First-principles data

| Formula | Space group | Case | Functional | Remark | Surface energy [J/m2] |
|---|---|---|---|---|---|
| tetragonal In1 N2 Sc1 | P4/mmm, no. 123 | (110) surface, t_film = 9.1 Å | DFT (PBEsol) | - | 1.0 |
| tetragonal zirconium oxysulfide | P4/nmm, no. 129 | (100) surface, t_film = 19.9 Å | DFT-LDA | doubtful: it includes the strain energy of another functional's geometry | 1.3 |
| TaIrSi | Pnma | (010) surface, 3.8 Å film | PET-MAD-S 1.6 (machine-learned potential) | - | 2.7 |
| trigonal N2 Ta1 W1 | P3m1, no. 156 | (11-20) surface, t_film = 4.5 Å | DFT (PBEsol) | - | 1.6 |